crystal & symmetry & functional & V/N [Å^3/atom] \\
\hline
AlB2N2P & P3m1 & MACE-MPA-0 (machine-learned potential) & 9.7 \\